First-principles data

| crystal | symmetry | case | theory | remark | result | measured |
|---|---|---|---|---|---|---|
| calcium-intercalated graphite (CaC6) | - | (0001) slab | r2SCAN+rVV10 | - | surface energy 0.57 J/m2 | - |
| ZrVP | Pnma, #62 | - | r2SCAN meta-GGA | - | net magnetic moment 0.00 μB/atom | - |
| Hg5In5As6Se4 | P-4m2, #115 | (001) slab | DFT (PBE) | - | work function 5.36 eV | - |
| ThRu2Si2 | I4/mmm | - | r2SCAN meta-GGA | - | formation energy -0.99 eV/atom | - |
| sodium cadmium orthophosphate | Fdd2, #43 | - | r2SCAN+rVV10 | - | energy above competing phases 9 meV/atom | - |
| type-A CoSi2/Si interface with Pt first, 1/3 ML Al in plane 0 and a doping concentration of 3 × 10²⁰ cm⁻³ | - | - | PBE | - | work of separation 2.44 J/m²; Fermi level's depth in the slab's own bands 0.00 eV; log10 of the p-type contact resistivity -9.11 Ω cm² | - |
| Tl2AlTeI3 | P-1, #2 | - | r2SCAN+rVV10 | - | volume 39.6 Å³/atom | - |
| RbDyO2 | R-3m, #166 | - | r2SCAN meta-GGA | 4f moments left out | net magnetic moment 0.00 μB/atom | - |
| CaAcNi4 | F-43m, #216 | (110) slab, spin polarization neglected | r2SCAN meta-GGA | - | surface energy 0.90 J/m2 | - |
| BaLa2O4 | Fd-3m, #227 | - | DFT (PBE) | - | volume 20.8 Å³/atom | - |
| ScMo6S8 | P-1, #2 | - | a learned potential, on a structure that the potential relaxed and DFT didn't | - | volume by a learned potential, on a structure that it relaxed and DFT didn't 18.44 Å³ per atom; formation energy by a learned potential, on a structure that it relaxed and DFT didn't -0.960 eV per atom; energy above rivals by a learned potential, on a structure that it relaxed and DFT didn't 20 meV per atom | - |
| CuInSe2:Li ([Li] = 10^15.7 cm⁻³, growth temperature 680 °C, anion share 1, Cu share 0.8) | - | - | HSE with 33% exact exchange | - | acceptor level 0.0386 eV; supersaturation -1.16 eV | - |
| BaSO4 | I-42m | - | r2SCAN meta-GGA | - | formation energy -2.40 eV/atom | BaSO4 (Pnma): formation enthalpy -1473.2 kJ/mol (298 K) |
| sodium indate | I4_1/amd, #141 | - | r2SCAN meta-GGA | - | energy above competing phases 58 meV/atom | - |
| TeClF5 | P1 | - | HSE06 hybrid DFT | - | computed band gap 4.87 eV | - |
| SrNiF6 | R-3m | - | a learned potential, on slabs that it relaxed and DFT didn't | - | mean surface energy of the equilibrium shape, from slabs that a learned potential relaxed and DFT didn't 0.41 J/m²; share of the equilibrium shape on its main form of face, from slabs that a learned potential relaxed and DFT didn't 78 %; flatness of the equilibrium shape, from slabs that a learned potential relaxed and DFT didn't 1; elongation of the equilibrium shape, from slabs that a learned potential relaxed and DFT didn't 2.13; sphericity of the equilibrium shape, from slabs that a learned potential relaxed and DFT didn't 0.84 | - |